r²SCAN+U run on Fr2KPuBr6 (Fm-3m) finished: fully spin-polarised energy range at the top of the valence band = 1.19 eV, opposite-spin conduction band edge above the CBM = 1.59 eV
r²SCAN+rVV10 run on InRbSiTe₄ (P2₁/m) finished: Si–Te nearest-neighbor distance = 2.52 Å, In–Te nearest-neighbor distance = 2.78 Å, Rb–Te nearest-neighbor distance = 3.73 Å
r²SCAN run on Gd₃NSe₃ (Pnma) finished: single-crystal elastic constant C44 = 40.1 GPa, single-crystal elastic constant C55 = 36.6 GPa, single-crystal elastic constant C66 = 19.7 GPa
r²SCAN run on Ni6GaSn (P4/mmm) (remark: metallic, and in good metals electrons carry most of the heat) finished: K/μ = 2.17, longitudinal sound velocity v_L = 5.72 km s⁻¹, transverse sound velocity = 3.06 km s⁻¹, mean acoustic wave velocity = 3.41 km s⁻¹, characteristic Debye temperature Θ = 446 K, theoretical minimum κ_L = 1.3 W/mK
r²SCAN+U run on sodium nickel gallium fluoride (Na₂NiGaF₇) (Imma) finished: maximum spin moment within an atomic sphere = 1.74 μB, mean spin splitting ⟨ΔE_s⟩ of the filled bands (topmost 1 eV) = 0.013 eV, mean spin splitting ⟨ΔE_s⟩ of the empty bands (lowest 1 eV) = 0.031 eV, min E(other magnetic orders) − min E(altermagnetic orders) = 0.5 meV per magnetic atom
r²SCAN run on CaY₃Fe intermetallic (Pm3̄m) finished: magnetic moment per atom = 0.01 Bohr magnetons per atom
r²SCAN run on In₂Ag₃SbSe₆ (P3̄m1) finished: reflectivity (450 nm) = 50 %, reflectivity (550 nm) = 42 %, reflectivity (633 nm) = 41 %, reflectivity (650 nm) = 42 %
r²SCAN run on BaCaCuGeSi2 (Fmmm) finished: barium electric field gradient (V_zz) = 5.25 ×10²¹ V/m², quadrupole asymmetry parameter for barium = 0.43, abs(C_Q) for Ba = 29.9 MHz, highest pure quadrupole resonance frequency of barium = 15.4 MHz, calcium electric field gradient (V_zz) = 0.58 ×10²¹ V/m², quadrupole asymmetry parameter for calcium = 0.33
r²SCAN run on HfZrNi2Pd2In2 (P-4m2) finished: hafnium electric field gradient (V_zz) = 1.39 ×10²¹ V/m², quadrupole asymmetry parameter for hafnium = 0.00, abs(C_Q) for Hf = 113 MHz, highest pure quadrupole resonance frequency of hafnium = 24.2 MHz, zirconium electric field gradient (V_zz) = -0.06 ×10²¹ V/m², quadrupole asymmetry parameter for zirconium = 0.00
r²SCAN+rVV10 run on minyulite (KAl₂(PO₄)₂F·4H₂O) finished: electron effective mass m* = 0.57 mₑ
r²SCAN run on V₈Mn intermetallic (I4/mmm) finished: unscreened Drude plasma frequency ħω_p = 5.86 eV, lowest of the three principal unscreened plasma energies = 5.31 eV, lowest volume plasmon energy E_p = 10.56 eV, solar absorptance of an opaque sample = 37 %, daylight transmission at 10 nm thickness = 17 %, spectral width of the hyperbolic regime = 0.00 eV
r²SCAN+rVV10 shifted to the HSE06 gap run on K2ScNpTe4 (P2/m) finished: n_∞ = 2.59, high-frequency dielectric constant = 6.71, refractive index at a wavelength of 589 nm = 3.28, birefringence in the long-wavelength limit = 0.362, birefringence at a wavelength of 589 nm = 1.100, direct absorption onset at α = 1 μm⁻¹ = 1.46 eV
HSE06 run on strontium plutonium ruthenium oxide (SrPuRuO₆) (P3̄1c) finished: calculated energy gap = 2.30 eV
r²SCAN run on gadolinium copper oxide (Gd₄Cu₂O) (I4/mmm) finished: magnetic moment per atom = 0.00 Bohr magnetons per atom
r²SCAN run on rhodium palladium phosphide (RhPdP) (F4̄3m) finished: real part of the dielectric function at 633 nm = -5.0, ε″(633 nm) = 19
r²SCAN run on EuRh3C (Pm-3m) finished: ω_p = 2.91 eV, √⟨v_F²⟩ = 1.79 ×10⁵ m/s, ρλ = 15.8 ×10⁻¹⁶ Ω m²
r²SCAN run on Y₂ZnIn intermetallic (P4/mmm) finished: reflectivity (450 nm) = 56 %, reflectivity (550 nm) = 55 %, reflectivity (633 nm) = 56 %, reflectivity (650 nm) = 57 %
r²SCAN run on calcium rhodium palladium germanide (CaRhPdGe₂) (I4̄m2) finished: N_3d(E_F) of Ca in states/(eV·Ca atom) = 0.33, N_4d(E_F) of Rh in states/(eV·Rh atom) = 0.77, N_4d(E_F) of Pd in states/(eV·Pd atom) = 0.40, N_4s(E_F) of Ge in states/(eV·Ge atom) = 0.032, N_4p(E_F) of Ge in states/(eV·Ge atom) = 0.43
r²SCAN+U run on potassium iron osmium oxide (K₃FeOs₂O₉) (P3̄m1) finished: iron electric field gradient (V_zz) = -0.08 ×10²¹ V/m², quadrupole asymmetry parameter for iron = 0.00
r²SCAN+U run on calcium nickel ruthenium oxide (CaNi₂RuO₆) (R3) finished: modulus of elasticity in shear = 60.5 GPa, elastic modulus (E) = 160 GPa, Poisson ratio (ν) = 0.33, crystallographic density D_x = 5.41 g/cc, bulk modulus = 151 GPa, A^U = 0.25
r²SCAN+rVV10 run on rubidium neptunium plutonium selenide (Rb₃NpPu₂Se₆) (C2/m) finished: mean Bader charge on rubidium atoms = 0.79 e, mean Bader charge on neptunium atoms = 1.81 e, mean Bader charge on plutonium atoms = 1.74 e, mean Bader charge on selenium atoms = -1.27 e
r²SCAN run on La₂PdPt₃Ga₂ intermetallic (P3m1) finished: N(E_F) = 0.44 per eV per atom
r²SCAN run on Rb2PdF5 (P4/mmm) finished: Pd–F nearest-neighbor distance = 1.96 Å, Rb–F nearest-neighbor distance = 3.01 Å
r²SCAN run on CoZnON (P4/nmm) finished: electron eff. mass (ab plane) = 2.0 mₑ, electron effective mass along c = 11 mₑ